## In2BAs2Sb in I-4m2
MACE-MPA-0 (machine-learned potential) results
remark: doubtful: it relaxed to a cell whose proportions differ from the given one's by over 8%
lowest ω$_{opt}$(Γ) (< 0 if imaginary): 28.11 cm^-1

## YLi5 in P6/mmm
AM05 results
near-Fermi-level density of states (DOS, window half-width ≈ 0.2 eV): 0.842 states/eV per atom

## cubic B$_3$InN$_4$ in P$\bar{4}$3m
MACE-MPA-0 (machine-learned potential) results
E$_f$: -0.14 eV/atom

## ε-tantalum nitride in P$\bar{6}$2m
PBE results
energy relative to the WC-type phase: -23.00 meV/atom

## rhombohedral BeS$_2$Zn in R3m, uniaxial [0001] strain of +1.5%
PET-MAD-S 1.6 (machine-learned potential) results
average κ$_L$ at 300 K: 27.62 W/m·K
κ$_{ph}$(300 K) perpendicular to the c axis: 29.80 W/m·K
c-axis lattice thermal conductivity at 300 K: 23.27 W/m·K
orientation-averaged phonon thermal conductivity at 300 K for isotopically pure material: 29.77 W/m·K

## zinc-blende AlAs in F-43m, -0.5% uniaxial strain along [111]
GW (G0W0@PBE) results
calculated minimum direct band gap: 2.977 eV
experimental value: unstrained AlAs (cubic, F-43m): smallest direct gap = 2.95 eV

## trigonal ordered Ga$_{0.5}$Al$_{0.5}$N in P3m1, (0001) plane strained biaxially by +2%
PBEsol results
E(ε) − E(0): 11.44 meV/atom
direction-averaged in-plane stress σ$_{ip}$ (positive for tension): 8.258 GPa

## gamma-CuTi-type AgZr
r²SCAN results
ρ(300 K): 16.2 uOhm cm